Crystal, Symmetry, Case, Functional, Remark, Result
zincblende Si0.5Ge0.5, -, "P-for-Ge substitution adjacent to the Si vacancy (PGe–VSi), an ordered alloy, charge 0, spin 1/2, about Cs symmetry, nucleus: Si with 4 Ge at 2.40 Å, 6.08 Å from the atom with the most spin", HSE06, -, ∫(ρ↑ − ρ↓) dV over the atom's Voronoi cell 0.017 electrons; s-projected spin magnetization within the atom's PAW sphere 0.001 electrons; p-projected spin magnetization within the atom's PAW sphere 0.006 electrons
tetragonal P4mm PbTiO3(001) ferroelectric capacitor with Ir(001) electrodes under short-circuit boundary conditions, -, "17 cation planes thick, ending in PbO, fcc Ir strained to fit the film, abrupt single-domain model, planes counted from the interface that the polarization points away from", r2SCAN+rVV10, not checked against measurements, out-of-plane polar off-centering of cations relative to anions in cation plane 7 0.50 angstrom; out-of-plane polar off-centering of cations relative to anions in cation plane 8 0.36 angstrom; out-of-plane polar off-centering of cations relative to anions in cation plane 9 0.50 angstrom; out-of-plane polar off-centering of cations relative to anions in cation plane 10 0.35 angstrom; out-of-plane polar off-centering of cations relative to anions in cation plane 11 0.50 angstrom; out-of-plane polar off-centering of cations relative to anions in cation plane 12 0.36 angstrom
a regular O atom near the interface of amorphous Al2O3 on amorphous In3GaZn2O8, -, "2.1 Å into the amorphous Al2O3 from interface 2, total charge +1, reaction: O-H → H on another O, sought towards the channel's middle", HSE06, one path at one site in one model; an end point may not be fully relaxed; not checked against measurements, ETS − EIS 0.83 eV; activation energy of the reverse reaction 0.25 eV; energy of reaction (final minus initial state) 0.57 eV
cobalt monosilicide (CoSi), No. 198, C hopping between interstitial positions, RPBE + harmonic transition-state theory on rescaled r2SCAN geometries and vibrations, "not checked against measurements; most of the impurity would be trapped at vacancies, so a measured diffusivity would be lower", "log10 diffusivity (m²/s, T = 100 °C) -13.4; log10 diffusivity (m²/s, T = 400 °C) -10.5; log10 diffusivity (m²/s, T = 800 °C) -9.1; diffusion Ea (local Arrhenius slope, 400 °C) 0.49 eV; base-10 logarithm of the Arrhenius prefactor for diffusion in m²/s at 400 °C -6.8"
"dissociative electron ionisation of an isolated IrO2(OH)2 molecule giving neutral IrO(OH)2, O⁺ and 2 outgoing electrons", -, -, ωB97M-V//ωB97X-D3(BJ), not checked against measurements, 0 K thermochemical threshold energy 16.72 eV
tantalum(V) nitride (Ta3N5), No. 63, "Na-for-Ta substitution (NaTa), on the 4c site with 6 N neighbours at a mean 2.08 Å", r2SCAN with HSE06 band edges, a charge may not be stable; a further charge may be stable, "maximum stable charge state, q_max 0.00 e; lowest stable defect charge state -4 e"
parallel bilayer of InSe in AbbA AbbA stacking, -, "at -4% biaxial strain, sites lettered from the bottom, anions in capitals", optB86b-vdW, not checked against measurements; sensitive to the choice of valence shells, energy referenced to the AbbA BccB configuration 75.25 meV per unit cell; distance from the top atomic plane of the lower layer to the bottom atomic plane of the upper layer 3.739 angstrom
fluorinated (-111) surface of monoclinic ZrO2 with 18.0 F atoms per nm², -, "reaction ZrH* + F* + SiH4(g) → ZrH2* + SiH3F(g) at a top Zr atom (originally bonded to already come out onto the surface, 6.4 Å from its site, and has 6 F), in a rebuilt form of the surface, 1.33 nm² cell", RPBE//r2SCAN+rVV10, "not checked against measurements; includes a rearrangement of the surface; the surface has many rebuilt forms, and lower ones may exist; the surface is metastable, as it has a lower form", energy change on ligand uptake 0.41 eV
alpha-quartz silica, -, "P-for-O substitution (PO), in its lowest form at each charge", DD-r2SCAN, not checked against measurements, "relaxation volume at charge -1, Fermi level at the top of the valence band 31.2 Å^3; Ω_rel for q = -1 with EF at the conduction-band minimum 10.5 Å^3; gradient of formation energy against tensile biaxial strain, (001) plane, charge -1, p-type limit (EF at VBM) -141 meV/%; rate of change of the formation energy with uniaxial-stress tensile strain along [100], q = -1, Fermi energy at the valence band edge, lowest value over orientations -87 meV/%; max. dE_f/dε over orientations (uniaxial stress ∥ [100], tensile ε > 0, q = -1, EF = E_VBM) -46 meV/%"
clean Ru(0001) vs. amorphous HfO2 with 6.7 OH/nm², -, "initial uptake of HfI4 after the inhibitor acetylacetone (enol) (100 Pa; a layer with a one-molecule gap in each cell wherever it stays), precursor at 10 Pa", transition-state theory on r2SCAN+rVV10 (no better than guessing on published processes), "this method missed its lab check on sticking probabilities; first steps on ideal surfaces, not a film's selectivity; one patch of a glass that a learned potential made; this approach missed its lab check on selectivity; uptake on HfO2 is rough; uptake on Ru(0001) may be too high", log10 of the ratio of the uptake rate on Ru(0001) to that on HfO2 at 250 °C 3.8; log10 of the ratio of the uptake rate on Ru(0001) to that on HfO2 at 350 °C 4.1
O_i near the a-Al2O3/a-InGaZnO4 interface, -, "5.3 Å into the amorphous InGaZnO4 from interface 2, bonded to 1 Ga + 1 O + 1 Zn at charge +2, bonded to 1 Ga + 2 In at charge -2", r²SCAN, one site in one model; a metastable level in HSE06; the glass itself may hold the carrier; the same calculation in HSE06 missed its lab check, Fermi level above the amorphous InGaZnO4 VBM at which charge states 0 and -1 have equal formation energy 1.10 eV
β-Si3N4(0001) with surface group densities of 6.0 nm⁻² (OH) and 6.0 nm⁻² (NH), -, "reaction O-H* + Mo(NMe2)4 → O-Mo(NMe2)3* + HNMe2 (Mo(NMe2)4 = tetrakis(dimethylamido)molybdenum), 1.50 nm² cell, gas at 10 Pa", transition-state theory on ωB97M-V//r2SCAN+rVV10, "r2SCAN+rVV10 missed its lab check on sticking probabilities; from a constrained structure, not a true saddle; the slab has a lower form; with estimated vibrations", "log10 of the net turnover frequency in s⁻¹ at 150 °C, neglecting competing reactions -0.1; log10 of the net turnover frequency in s⁻¹ at 250 °C, neglecting competing reactions -0.8; log10 of the net turnover frequency in s⁻¹ at 350 °C, neglecting competing reactions -1.3; log10 of the net turnover frequency in s⁻¹ at 450 °C, neglecting competing reactions -1.7"
amorphous In-Ga-Zn-O (In:Ga:Zn = 1:2:1), -, "Ga atom (bonded to 4 O; 3.72 Å from the defect) (the lower in coupling of 2 such) at an O vacancy (charge 0; the missing O was bonded to 3 In and 1 Ga; nearest metals In at 1.3 Å, Ga at 2.0 Å, In at 2.4 Å, In at 2.5 Å and Zn at 3.1 Å)", r²SCAN, "such values missed their lab check; a learned potential made the glass; the sign means little, as η is near 1", ⁷¹Ga C_Q 18.2 MHz; EFG asymmetry parameter η 0.93
gaseous V(NMe2)3⁻, -, anion of: tris(dimethylamido)vanadium, ωB97M-V//ωB97X-D3(BJ), -, ground-state spin multiplicity (2S + 1) 4
"Si(100)-(2×1), with one OH and one H on each dimer, and every OH on the same side of the row, then modified (OH replaced by Cl: 3.4 per nm²)", -, "recoil ejection of SiCl from the surface, kick along the outward normal to the group SiCl as a whole, which has 3 Si-Si bonds to the surface and whose Si lies 1.95 Å below the highest atom, 1.18 nm² cell at 0 K, one trajectory after a recoil of 10.19 eV", r2SCAN molecular dynamics, -, peak restoring force F_max on SiCl 4.95 eV/Å; height gain of the SiCl at peak restoring force 1.18 angstrom; emission angle θ with respect to the surface normal as the SiCl comes clear 22 °; E∥ of SiCl as it clears the surface 0.13 eV; rotation-vibration kinetic energy of the SiCl fragment as it breaks free of the surface 0.22 eV; slab kinetic energy at the moment of SiCl escape 1.14 eV
Si dangling bond (backed by three Si) near the interface of SiO2 on Si(001) under 1.5% biaxial tension, -, "0.9 Å into the Si from interface 2, Fermi level at the VBM of Si, against H2 molecules", HISS, one site in one model; not checked against measurements, "defect formation energy from the H-passivated site, charge state +1 1.27 eV; defect formation energy from the H-passivated site, charge state 0 1.17 eV; defect formation energy from the H-passivated site, charge state -1 2.37 eV"